First-principles data

Crystal & System & Functional & Remark & Result \\
\hline
elementary step SiClN(CH$_{3}$)$_{2}$* + * → SiN(CH$_{3}$)$_{2}$* + Cl* on CoSi$_{2}$(111) with Si termination & - & rev-vdW-DF2 & this method missed its lab check; no saddle was found on the path & energy of the proposed path's top above the adsorbed reactant 0.70 eV \\
non-crystalline SiO$_{2}$ with 4.1 surface OH groups per square nanometer & reaction PhCOOH → C7H5O2* + H* (by O-H scission, opening one of the surface's Si-O bonds; PhCOOH = benzoic acid), slab cell with a surface area of 1.45 nm² & rev-vdW-DF2//r2SCAN+rVV10 & r2SCAN+rVV10 missed its lab check on barriers; one patch of a glass that a learned potential made; the slab has a lower form & activation barrier (from the adsorbed state) 1.21 eV; transition-state energy (relative to the separated reactants) -0.15 eV \\
Rh–Ta pair (neutral atoms, isolated) & lowest-energy electronic solution found, head-on encounter, energy as E$_{CM}$ & scalar-relativistic Hartree-Fock & not checked against measurements; lacks spin-orbit coupling, which matters here & distance of closest approach (at 3 eV) 1.830 Å; distance of closest approach (at 10 eV) 1.604 Å; distance of closest approach (at 30 eV) 1.399 Å; distance of closest approach (at 100 eV) 1.161 Å \\
alpha-titanium & substitutional copper dopant & PBEsol & this method missed its lab check & relaxation volume -6.1 Å³; slope of the formation energy with tensile biaxial strain in the (001) plane 56 meV/%; slope of the formation energy with tensile strain under uniaxial stress along [100] 16 meV/% \\
hydroxylated monoclinic ZrO2(001), with 7.5 bridging OH per nm² & reaction O-H* + Hf(NEtMe)4 → O-Hf(NEtMe)3* + HNEtMe (first ligand exchange), lateral cell size 1.07 nm² & rev-vdW-DF2//r2SCAN+rVV10 & not checked against measurements & adsorption energy before reaction (negative if bound) -1.89 eV; reaction energy (from the separated reactants to the separated products) -1.29 eV; reaction energy (from the separated reactants to the separated products, at the best site found) -2.38 eV; reaction energy (from the separated reactants to the adsorbed products, before desorption) -2.14 eV; desorption energy of the gaseous product 0.85 eV \\
H$_{2}$* dissociation to 2 H* on acac/Rh(111) at 2.5 acac/nm² & 1.57 nm² cell, acac: acetylacetonate & rev-vdW-DF2 & this method missed its lab check on clean surfaces' barriers; the clean surface's cell may differ in width & energy of the transition state less that on the clean surface, both relative to the gas 0.15 eV \\
Lu-doped wurtzite AlN with Lu on 8.33% of cation sites & (0001)-oriented film at -3% biaxial strain, single Al$_{44}$Lu$_{4}$N$_{48}$ special quasirandom structure, monodomain & LDA & the same calculation in r2SCAN+rVV10 missed its lab check & piezoelectric constant d33,f of a clamped film (along its normal) 2.94 pm/V \\
gas-phase oxidative addition Rh(acac)(CO) + N2H4 → Rh(acac)(NH2)2(CO) & acac: acetylacetonate & ωB97M-V//ωB97X-D3(BJ) & this method missed its lab check on activation energies; spin-contaminated & activation enthalpy at 298 K (from separated reactants, singlet path) 49.8 kJ/mol \\